Computed values

DFT-PBEsol predicts that the NbOI2-type NbOCl2 monolayer (at +2% strain along the halogen-bridged axis with the other axis held, relaxed from a polar start) (remark: not checked against measurements) has a lattice constant along the metal-oxygen chain axis of 3.868 Å, a lattice constant along the halogen-bridged axis of 6.783 Å, a thickness t between the top and bottom planes of atoms of 3.84 Å, a metal dimerization (long minus short metal-metal distance across the halogen bridges) of 0.854 Å, an in-plane 2D electric polarization of 141 pC/m and a Z_eff per metal atom over its polar displacement of 10.1 e.
DFT-r2SCAN predicts that the NbOI2-type NbOBr2 monolayer (biaxial strain: +4%, starting geometry for relaxation: polar) (remark: not checked against measurements) has a lattice constant along the metal-oxygen chain axis of 4.041 Å, a lattice constant along the halogen-bridged axis of 7.314 Å, a thickness t between the top and bottom planes of atoms of 4.12 Å, a metal dimerization (long minus short metal-metal distance across the halogen bridges) of 1.083 Å, an in-plane 2D electric polarization of 223 pC/m and a Z_eff per metal atom over its polar displacement of 8.3 e.
DFT-PBEsol predicts that monolayer NbOI2 in the NbOI2-type structure (biaxial strain: -2%, starting geometry for relaxation: polar) (remark: not checked against measurements; it has no polar well) has a lattice constant along the metal-oxygen chain axis of 3.783 Å, a lattice constant along the halogen-bridged axis of 7.317 Å, a thickness t between the top and bottom planes of atoms of 4.59 Å, a metal dimerization (long minus short metal-metal distance across the halogen bridges) of 1.209 Å, a 2D stress along the metal-oxygen chain axis (positive if tensile) of -5.13 N/m and a 2D stress along the halogen-bridged axis (positive if tensile) of -1.49 N/m.